Within PBEsol, Pb3SnO in Pm-3m is found to have a formation energy of -0.32 eV/atom. CuAu-ordered In0.5Ga0.5Sb was studied in PBE (remark: doubtful: the k-mesh, or the interpolation on it, may be too coarse), where its elastic Debye temperature equals 198.4 K. CuIn3 in I4/mmm was studied in PBEsol, where its density equals 8.145 g/cm³, its mean distance to the nearest neighbour equals 3.083 Å, its lattice constant a equals 4.360 Å, its lattice constant c equals 8.752 Å and its mean distance from the Cu site to its 12 nearest neighbours equals 3.087 Å. Within PBEsol, Ga3P2As in P3m1 is found to have a volume of 20.9 Å³/atom. Within PET-MAD-S 1.6+D3(BJ) (machine-learned potential), TiSiO4 in Cmmm (+0.75% biaxial strain in the (001) plane) is found to have an energy relative to the unstrained cell of 1.450 meV/atom and a mean in-plane stress, positive in tension of 3.364 GPa. Within PBEsol, NaMoO3 in R-3c ((0001)-plane biaxial strain: -0.5%) is found to have a volume of 11.3 Å³/atom. Si3C in P-4m2 ((001)-plane biaxial strain: +1.2%) was studied in LDA (remark: without LO-TO splitting), where its highest zone-center phonon equals 626 cm-1. Fe2PtNi in P2/m was studied in LDA, where its density of states within about 0.2 eV of the Fermi level equals 0.907 states/eV per atom, its mean Fermi velocity equals 3.124 10⁵ m/s, its spin polarisation near the Fermi level equals -28.89 % and its largest spin moment on one atom equals 2.645 μB. ScIn2AlN4 in C2 was studied in PBE, where its highest zone-centre vibration of the computed cell equals 631.4 cm⁻¹, its energy relative to the Pmmm order equals -28.97 meV/atom and its hole mass (harmonic mean over directions) equals 0.747 m_e. Within PBEsol, BaSr2Ti3O9 in Cmmm (remark: doubtful: it includes the strain energy of another functional's geometry) is found to have a formation energy of -3.21 eV/atom. Within PET-OMAD-S (machine-learned potential), ScSb in Fm-3m (on the lattice of ScBi) (remark: without LO-TO splitting) is found to have a highest zone-center phonon of 185 cm-1. Within PBEsol, rhombohedral Sb in R-3m (-1.2% biaxial strain in the (0001) plane) is found to have a lowest optical phonon at the zone centre (negative if imaginary) of 97.33 cm⁻¹.